Calculated properties

Au3GaSr (space group No. 129)
functional: DFT-LDA
remark: doubtful: it includes the strain energy of another functional's geometry
formation enthalpy: -0.6 eV/atom

Hf3N7Ti3V (space group No. 160)
functional: DFT (PBEsol)
formation enthalpy: -1.8 eV/atom

Ag6GeO8S (space group No. 141)
functional: AM05
remark: doubtful: it includes the strain energy of another functional's geometry
formation enthalpy: -0.7 eV/atom

Al3CuRu2 (space group No. 51)
functional: r²SCAN+SOC
formation enthalpy: -0.6 eV/atom

BaSn2SrZn2 (space group No. 164)
functional: optPBE-vdW
remark: doubtful: it includes the strain energy of another functional's geometry
formation enthalpy: -0.6 eV/atom

As5Ga6P (space group No. 5)
functional: MS0
remark: doubtful: it includes the strain energy of another functional's geometry
formation enthalpy: -0.4 eV/atom

Au3In3S3Se2Te (space group No. 8)
functional: HSE06 hybrid DFT
remark: doubtful: this method may have relaxed the cell to another structure than the given one
formation enthalpy: -0.3 eV/atom

HfK2O6Zr (space group No. 8)
functional: MACE-MPA-0+D3(BJ) (machine-learned potential)
formation enthalpy: -2.7 eV/atom

CaAg3Ga3 (space group P21/m)
functional: PET-OMAD-S (machine-learned potential)
formation enthalpy: -0.3 eV/atom

Ca5Sc3 (space group Cmmm)
functional: DFT (PBEsol)
formation enthalpy: 0.3 eV/atom

O32Pb2Ta15 (space group No. 148)
functional: DFT (PBEsol)
formation enthalpy: -2.6 eV/atom

GeSeTe (space group No. 156)
functional: MACE-MPA-0 (machine-learned potential)
remark: doubtful: it includes the strain energy of another functional's geometry
formation enthalpy: -0.1 eV/atom

SrAl2Ge2O8 (space group P-3)
functional: DFT-LDA
remark: doubtful: it includes the strain energy of another functional's geometry
formation enthalpy: -2.7 eV/atom

Cu4S6SeSi2TeZn2 (space group No. 6)
functional: r2SCAN meta-GGA
remark: doubtful: it includes the strain energy of another functional's geometry
formation enthalpy: -0.6 eV/atom

AgBrCl (space group P21/m)
functional: HSE06+D3(BJ)
remark: doubtful: it includes the strain energy of another functional's geometry
formation enthalpy: -0.3 eV/atom

AgBa2Cu (space group No. 11)
functional: r2SCAN meta-GGA
formation enthalpy: -0.1 eV/atom

AsMnRh (space group No. 186)
functional: MS1
remark: doubtful: it includes the strain energy of another functional's geometry
formation enthalpy: -0.4 eV/atom

Ag7Cu2 (space group No. 2)
functional: DFT (PBEsol)
formation enthalpy: 0.1 eV/atom

Bi2CuY (space group No. 129)
functional: mBEEF
remark: doubtful: it includes the strain energy of another functional's geometry
formation enthalpy: -0.5 eV/atom

Ti2Ni3Si4 (space group P-3m1)
functional: HSE06 hybrid DFT
remark: doubtful: it includes the strain energy of another functional's geometry
formation enthalpy: -0.4 eV/atom

Sr3Ga2P4 (space group C2/c)
functional: DFT-LDA
remark: doubtful: it includes the strain energy of another functional's geometry
formation enthalpy: -0.9 eV/atom

O7V2Zr (space group No. 205)
functional: r2SCAN meta-GGA
formation enthalpy: -2.9 eV/atom

Pb3S2Se2Sn5Te4 (space group No. 107)
functional: PET-OMat-S (machine-learned potential)
formation enthalpy: -0.4 eV/atom

AlCl6Co (space group No. 5), sheet, layer number N = 1
functional: r²SCAN+rVV10
formation enthalpy: -1.4 eV/atom